DFT results

[PBEsol] ScIr2Ga4 (R-3m): formation energy = -0.6 eV per atom
[HSE06] Y2Pt3PdAl2 (P3m1, trigonal), -1.5% strain applied along the [0001] axis: density of electronic states g(E) within roughly 0.2 eV on either side of the Fermi level = 0.451 states/eV per atom
[LDA+SOC] 2H-WSSe: density of electronic states g(E) within roughly 0.2 eV on either side of the Fermi level = 0.399 states/eV per atom
[r2SCAN] RaPtCl6 (R-3m, rhombohedral): volumetric mass density = 4.920 g/cm3, average nearest-neighbour interatomic distance = 2.456 Å, unit-cell edge length a = 9.498 Å, lattice parameter c = 8.215 Å, average distance from the Pt site to its 6 nearest neighbors = 2.333 Å
[PET-OMat-S (machine-learned potential)] Hf4MnCu (P4/mmm, tetragonal): bulk modulus = 121 GPa
[vdW-DF] C26H12S8 (P-1, triclinic), at 2 GPa (remark: doubtful): directionally averaged hole effective mass (harmonic mean) = 0.893 mₑ
[PBEsol] MnPd3Ni12 (P4/mmm, tetragonal): net spin moment = 0.7 μ_B/atom
[PBEsol] Co4N (Pm-3m, cubic), biaxially strained by +2.25% in the (001) plane: volumetric mass density = 8.051 g/cm3, average nearest-neighbour interatomic distance = 2.003 Å, minimum distance from Co to its nearest neighbors = 1.816 Å, longest Co–X distance (X = first-shell neighbor) = 2.663 Å, out-of-plane strain ε⊥ for the (001) orientation = -1.345 %
[r2SCAN] V2Mn4GeSi (P4/mmm, tetragonal), P4/mmm-type order, 100% pairs of dissimilar atoms (remark: doubtful): unit-cell edge length a = 4.014 Å, lattice parameter c = 5.680 Å, volumetric mass density = 7.662 g/cm3, average nearest-neighbour interatomic distance = 2.451 Å
[r2SCAN+D3(BJ)] C4H9NO2Se (P-1, triclinic), -1% strain applied along the [010] axis: unit-cell edge length a = 5.191 Å, lattice parameter b = 5.409 Å, lattice parameter c = 11.50 Å, volumetric mass density = 2.018 g/cm3, average nearest-neighbour interatomic distance = 1.152 Å, minimum distance from Se to its nearest neighbors = 1.468 Å
[r2SCAN] LiGe2 (R-3m, rhombohedral), +3% strain applied along the [0001] axis: density of electronic states g(E) within roughly 0.2 eV on either side of the Fermi level = 0.344 states/eV per atom, average band velocity magnitude at EF = 6.822 10⁵ m/s, E_strained − E_unstrained = 2.555 meV per atom, applied uniaxial stress (σ > 0 for tension) = 1.596 GPa
[LDA] BaMg2La (Fm-3m, cubic), in the unit cell of CaMg2La: density of electronic states g(E) within roughly 0.2 eV on either side of the Fermi level = 1.056 states/eV per atom, average band velocity magnitude at EF = 3.591 10⁵ m/s
[HSE06] Cr2FeNi3 (P4/mmm, tetragonal): density of electronic states g(E) within roughly 0.2 eV on either side of the Fermi level = 0.531 states/eV per atom, spin polarization near the Fermi level = -23.92 %, highest spin moment of any atom = 3.162 μB
[SOGGA11] CrRhAs (P-62m, hexagonal), up-up-down magnetic order: net spin moment = 0.4 μ_B/atom
[r2SCAN+D3(BJ)] C6H5BrN2 (P-1, triclinic), at 2 GPa (remark: doubtful): effective mass of electrons = 1.96 mₑ
[LDA] Hf4C3N (Cmmm, orthorhombic): density of electronic states g(E) within roughly 0.2 eV on either side of the Fermi level = 0.170 states/eV per atom
[HSE06] TiNb2TaC4 (P2/m, monoclinic): density of electronic states g(E) within roughly 0.2 eV on either side of the Fermi level = 0.258 states/eV per atom
[PBEsol] Zr3TiTa2Ge4 (Amm2, orthorhombic): formation energy = -0.8 eV per atom
[PET-OMat-S (machine-learned potential)] Y2CoIn8 (P4/mmm, tetragonal): formation energy = -0.3 eV per atom
[SCAN+rVV10] L12 Fe3Ge: net spin moment = 1.9 μ_B/atom [observed: saturation moment per atom = 1.65 μB (cubic)]
[SG4] Ga3BP2Sb2 (Cm, monoclinic), +1.5% shear, axes [100] and [010]: calculated E_gap = 0.0 eV
[GFN1-xTB (tight binding)] ordered In0.5Al0.5P (P-4m2, tetragonal), +2% strain applied along the [001] axis: average volume per atom = 24 Å3/atom
[M05-2X] NaKMg2BiSb (Aem2, orthorhombic): calculated minimum direct energy gap = 3.099 eV
[PBEsol] In3AsSb2 (P-3m1, trigonal), P3m1-type order, 33% pairs of dissimilar atoms (remark: doubtful: a label or description may not fit the structure that was computed): average volume per atom = 26 Å3/atom
[WC] V7Ge (I4/mmm, tetragonal): calculated E_gap = 0.0 eV
[HLE17] Co6Al2BC (R-3m, rhombohedral): net spin moment = 0.5 μ_B/atom
[HSEsol] Ni3Sb2 (Ibam, orthorhombic), in the unit cell of Pd3Sb2: density of electronic states g(E) within roughly 0.2 eV on either side of the Fermi level = 0.396 states/eV per atom
[HSE06+D3] C6H14Cl4CoN2 (P21/c, monoclinic): calculated E_gap = 4.8 eV
[WC] hexagonal close-packed Ru: density of electronic states g(E) within roughly 0.2 eV on either side of the Fermi level = 0.811 states/eV per atom, average band velocity magnitude at EF = 6.477 10⁵ m/s
[PBEsol] Ba2Rh2Zn (C2/c): formation energy = -0.2 eV per atom
[GW (G₀W₀@r2SCAN)] Ga3Al2P4Sb (Imm2, orthorhombic), biaxially strained by +3% in the (001) plane: calculated minimum direct energy gap = 1.558 eV
[PBEsol] CrCdO2 (R-3m, rhombohedral): density of electronic states g(E) within roughly 0.2 eV on either side of the Fermi level = 0.505 states/eV per atom, average band velocity magnitude at EF = 2.679 10⁵ m/s, spin polarization near the Fermi level = 77.28 %, highest spin moment of any atom = 2.453 μB